Calculated properties

Task: estimate the HSE06 result for LiTlSm2S4 (space group Cmcm) (remark: 4f levels left out).
Answer: calculated bandgap energy 2.19 eV

Task: estimate the r²SCAN result for Pd8Pt2Ga (space group C2/m).
Answer: average volume of palladium atoms by Bader partitioning 14.8 Å^3, average volume of platinum atoms by Bader partitioning 16.6 Å^3 and average volume of gallium atoms by Bader partitioning 11.6 Å^3

Task: estimate the r²SCAN+rVV10 result for Eu1 Ge1 K1 S4 (space group P2_1).
Answer: plasma frequency ω_p 0.65 eV, Fermi velocity v_F (rms) 1.05 ×10⁵ m/s, bulk resistivity × electron mean free path 161 ×10⁻¹⁶ Ω m², smallest intraband plasma frequency 0.26 eV, highest plasma frequency ω_p in any direction 1.04 eV and best-axis ρλ 78.7 ×10⁻¹⁶ Ω m²

Q: What does r²SCAN give for Pd5 Se4 (space group P2_1/c) (remark: metallic, and in good metals electrons carry most of the heat)?
A: The carrier thermal conductivity LσT at 300 K calculated with PBEsol is 19 W/m·K, the Pugh ratio (K/G) is 3.71, the longitudinal speed of sound is 4.24 km s⁻¹, the shear sound velocity is 1.89 km s⁻¹, the Debye-averaged speed of sound is 2.13 km s⁻¹, the Θ_D is 239 K and the minimum lattice thermal conductivity κ_min is 0.63 W/m·K.